First-principles data

When a Cl atom (bonded to In of the surface) of the adsorbed product of the step TiCl4 → TiCl3* + Cl* on bare, unpassivated (110) InP (coverage 0.68 per nm²) is calculated with HSE06 ΔSCF on r²SCAN+rVV10 geometries (remark: not checked against measurements; the product may have lower forms), the Cl 2p3/2 binding energy shift relative to Cl bonded to Ti in gas-phase TiCl$_4$ is -3.57 eV.
We ran HSE06 ΔSCF on r²SCAN+rVV10 geometries on a Cl atom (in ClF, which has no bond to the surface; bonded to F; accepting 2 H bonds from N) of reacted ClF3 (split into ClF2 (with no bond to the surface) and F (on H)) on (3NH$_2$ + NH$_3$)/AlN(0001) with one adsorbate on each top-layer Al (coverage 1.00 per nm²) (remark: not checked against measurements; the slab has an unscreened polarization field; other products may be lower; less sure, as electrons probably drifted into a level that the hole pulls down) and found that its Cl 2p3/2 CLS relative to Cl coordinated to 3 F in an isolated ClF$_3$ molecule is -8.53 eV.
We ran PBEsol ΔSCF on r²SCAN+rVV10 geometries on a Cl atom (bonded to Mo; accepting an H bond from O; one of 4 alike) of intact adsorbed MoOCl4 on anatase TiO$_2$(001) hydroxylated to 4.7 terminal OH groups/nm² (coverage 0.78 per nm²) (remark: not checked against measurements; the real surface's full reconstruction is left out) and found that its Cl 2p3/2 binding energy shift relative to Cl bonded to Mo in gas-phase MoOCl$_4$ is -1.42 eV.
When a Cl atom (bonded to Si of the surface) of reacted ZrCl4 (split into Cl3FZr (with F from the slab, on F) and Cl (on Si)) on F-terminated Si(111) (one F per top-layer Si atom) (coverage 0.87 per nm²) is calculated with PBEsol ΔSCF on r²SCAN+rVV10 geometries (remark: not checked against measurements; an idealized termination; other products may be lower), the Cl 2p3/2 binding energy shift relative to Cl bonded to Zr in gas-phase ZrCl$_4$ is -0.69 eV.
When a Cl atom (bonded to Hf, and to Si of the surface; one of 2 alike) of intact adsorbed HfCl4 on bare β-Si3N4(10-10) (coverage 0.76 per nm²) is calculated with r²SCAN ΔSCF on r²SCAN+rVV10 geometries (remark: not checked against measurements; partly dissociated, with a bond stretched by over 18%; at best metastable, as a reacted form is lower), the Cl 2p3/2 binding energy shift relative to Cl bonded to Hf in gas-phase HfCl$_4$ is 0.08 eV, the initial-state term of ΔE$_B$(Cl 2p3/2) relative to Cl attached to Hf in HfCl$_4$ gas is 1.27 eV and the final-state contribution to the Cl 2p3/2 core-level shift relative to Cl bonded to Hf in gas-phase HfCl$_4$ is -1.19 eV.
We ran PBEsol ΔSCF on r²SCAN+rVV10 geometries on a Cl atom (bonded to Al of the surface; one of 2 alike) of the adsorbed product of the step SiH2Cl* → SiH2* + Cl* (earlier: SiH2Cl2 dissociates at its bond to Cl) on clean Al(111) (coverage 0.91 per nm²) (remark: not checked against measurements; the product may have lower forms) and found that its ΔBE(Cl 2p3/2) vs. Cl bonded to Si in SiH$_2$Cl$_2$(g) (adsorbate-free surface work function Φ added) is -4.19 eV.
When a Cl atom (in Cl3W; bonded to W, and to 2 W of the surface) of the adsorbed product of the step WCl4* → WCl3* + Cl* (earlier: WCl5 dissociates at its bond to Cl) on clean W(110) (coverage 0.88 per nm²) is calculated with r²SCAN ΔSCF on r²SCAN+rVV10 geometries (remark: not checked against measurements; the product may have lower forms), the ΔBE(Cl 2p3/2) vs. Cl bonded to H in HCl(g) (adsorbate-free surface work function Φ added) is -2.98 eV, the Cl 2p3/2 BE shift, initial-state part (adsorbate-free surface WF added, reference: Cl bonded to H in gas-phase HCl) is 1.43 eV and the electronic relaxation part of the work-function-corrected chlorine 2p3/2 XPS shift vs. Cl attached to H in HCl vapour (Φ of the adsorbate-free surface added) is -4.41 eV.
When a Cl atom (bonded to Si, and to Ta of the surface; Cl-Si 2.28 Å, Cl-surface Ta 2.62 Å; one of 2 alike) of intact adsorbed Si2Cl6 on bare, distorted (100) surface of cubic TaN (coverage 0.65 per nm²) is calculated with PBEsol ΔSCF on r²SCAN+rVV10 geometries (remark: not checked against measurements; the thin slab distorts; the surface is metastable, as it has a lower form; partly dissociated, with a bond stretched by over 18%; the slab is probably too thin, so it may be 0.4 eV off), the ΔBE(Cl 2p3/2) vs. Cl bonded to Si in Si$_2$Cl$_6$(g) (adsorbate-free surface work function Φ added) is -3.08 eV.
When a Cl atom (in Cl2HSi; bonded to Si; Cl-Si 2.07 Å) of reacted SiHCl3 (split into Cl2HSi (on O) and Cl (on Zn)) on fluorinated wurtzite ZnO(10-10), with 11.9 F per nm² (coverage 0.75 per nm²) is calculated with PBEsol ΔSCF on r²SCAN+rVV10 geometries (remark: not checked against measurements; the surface is metastable, as it has a lower form; other products may be lower), the Cl 2p3/2 binding energy shift relative to Cl bonded to Si in gas-phase SiHCl$_3$ is 0.19 eV.
When a Cl atom (bonded to 3 Pd of the surface) of the adsorbed product of the step TiCl4 → TiCl3* + Cl* on clean Pd(111) (coverage 0.95 per nm²) is calculated with r²SCAN ΔSCF on r²SCAN+rVV10 geometries (remark: not checked against measurements; the product may have lower forms), the ΔBE(Cl 2p3/2) vs. Cl bonded to Ti in TiCl$_4$(g) (adsorbate-free surface work function Φ added) is -2.78 eV, the Cl 2p3/2 BE shift, initial-state part (adsorbate-free surface WF added, reference: Cl bonded to Ti in gas-phase TiCl$_4$) is 0.27 eV and the electronic relaxation part of the work-function-corrected chlorine 2p3/2 XPS shift vs. Cl attached to Ti in TiCl$_4$ vapour (Φ of the adsorbate-free surface added) is -3.05 eV.
When a Cl atom (in Cl3Zr; bonded to Zr) of reacted ZrCl4 (split into Cl3Zr (on In and O) and Cl (on In)) on In$_2$O$_3$(111) (bixbyite, clean surface) (coverage 0.56 per nm²) is calculated with PBEsol ΔSCF on r²SCAN+rVV10 geometries (remark: not checked against measurements; other products may be lower), the Cl 2p3/2 binding energy shift relative to Cl bonded to Zr in gas-phase ZrCl$_4$ is -2.32 eV.
We ran PBEsol ΔSCF on r²SCAN+rVV10 geometries on a Cl atom (bonded to Ga of the surface; accepting an H bond from O) of reacted HCl (split into Cl (on Ga) and H (on O)) on pristine (010) facet of β-phase Ga$_2$O$_3$ (coverage 0.73 per nm²) (remark: not checked against measurements; the surface is metastable, as it has a lower form; other products may be lower) and found that its Cl 2p3/2 binding energy shift relative to Cl bonded to H in gas-phase HCl is -2.74 eV.
When a Cl atom (in Cl3MoO; bonded to Mo, and to Pt of the surface; one of 2 alike) of the adsorbed product of the step MoOCl4 → MoOCl3* + Cl* on clean Pt(111) (coverage 0.94 per nm²) is calculated with r²SCAN ΔSCF on r²SCAN+rVV10 geometries (remark: not checked against measurements; the program warned about the relaxation's electronic state; the product may have lower forms), the ΔBE(Cl 2p3/2) vs. Cl bonded to Mo in MoOCl$_4$(g) (adsorbate-free surface work function Φ added) is -1.95 eV, the Cl 2p3/2 BE shift, initial-state part (adsorbate-free surface WF added, reference: Cl bonded to Mo in gas-phase MoOCl$_4$) is 0.51 eV and the electronic relaxation part of the work-function-corrected chlorine 2p3/2 XPS shift vs. Cl attached to Mo in MoOCl$_4$ vapour (Φ of the adsorbate-free surface added) is -2.46 eV.
When a Cl atom (bonded to 3 Rh of the surface) of the adsorbed product of the step TaCl5 → TaCl4* + Cl* on clean Rh(111) (coverage 1.01 per nm²) is calculated with RPBE ΔSCF on r²SCAN+rVV10 geometries (remark: not checked against measurements; the product may have lower forms), the ΔE$_B$(Cl 2p3/2) + Φ(adsorbate-free surface), relative to the average over 5 Cl bonded to Ta in gaseous TaCl$_5$ is -2.29 eV.